compound  system  functional  remark  ¹⁷O quadrupole coupling C_Q (eQV_zz/h) [MHz]  EFG asymmetry parameter η
glassy InGaZnO4  O atom (bonded to 1 In, 1 Ga and 1 Zn; 3.67 Å from the defect) at interstitial H (charge -1; as H on metal; nearest metals Zn at 1.7 Å, Zn at 1.8 Å, Ga at 3.0 Å, Ga at 3.0 Å and Zn at 3.2 Å)  DFT (r2SCAN)  such values missed their lab check; a learned potential made the glass; usually not the lowest form at this charge  4.64  0.30